First-principles data

| compound | space group | system | method | electron affinity [eV] |
|---|---|---|---|---|
| Sr₂Mn₂SnO₈ | C2/m | (311̄) surface, 2 O termination above Mn, from the bulk band edges | HSE06 | 3.34 |
| La₂Ti₂SiO₉ | C2/m | (112̄) surface, O termination above O and 2 O, from the bulk band edges | HSE06 | 3.21 |